Computed values

- the gas-phase oxidative addition Ru(cymene) + HBr → RuH(cymene)Br, cymene: p-cymene: ωB97X-D3(BJ) d(Br–H) of the reacting bond in the second reactant 1.42 angstrom, Mayer bond order in reactant 2 of the Br–H bond involved in the reaction 0.99, Hirshfeld partial charge on the Br atom of the second reactant -0.10 e